First-principles data

crystal	symmetry	case	theory	mean lateral strain ε_lat [%]
SrSbBiO6	P312	-3% uniaxial strain along [11-20]	DFT (r2SCAN)	1.157
rhombohedral Zn2SiGeSe6	R3	uniaxial strain ∥ [0001]: -0.75%	r²SCAN+D3(BJ)	0.048
monoclinic Ge3O4	P2_1/c	uniaxial strain ∥ [001]: +1.5%	r²SCAN+rVV10	-0.581
rhombohedral beta-CuCNS	-	uniaxial strain ∥ [11-20]: +1%	DFT (r2SCAN)	-0.301